[HSE06-D3(BJ)//r2SCAN+rVV10] (2×1)-reconstructed Si(100) surface with each dimer atom capped by a single H, etch step (*Si)2(*SiH)SiH + H2O2(g) → (*Si)(*SiH)SiH(OH) + *Si(OH) (H2O2 breaking the Si-Si back bond; doped with As; As in place of a subsurface Si, two bonds from the site), 1.18 nm² cell (remark: not checked against measurements; a state is metallic, and so sensitive to the k-mesh; for very heavy doping, and the dopant's effect is uncertain by about 0.1 eV; its electronic state is in doubt; other bonds change too): reaction energy (from the separated reactants to the product) = -3.95 eV
[ωB97M-V//r2SCAN+rVV10] bare MgO(100), ligand transfer O* + Hacnac → O-H* + acnac* (acnac = 4-iminopent-2-en-2-olate), which hands acnac to a top Mg atom (originally bonded to 5 O), 1.41 nm² cell (remark: not checked against measurements; the ligand ends on another atom): reaction energy (from the separated reactants to the product) = -0.85 eV